First-principles data

compound & symmetry & case & functional & remark & result \\
\hline
trigonal Al4Se3S & P3m1, #156 & - & HSE06@PBE & - & theoretical smallest direct gap 3.058 eV \\
ZrSn3S8 & - & 2D sheet, uniaxial ΔL/L_0 = -1.5% along the in-plane direction orthogonal to a shortest lattice vector & DFT-LDA & doubtful: the differences between the cells may be largely numerical noise or rounding & mean electron effective mass 0.35 electron masses \\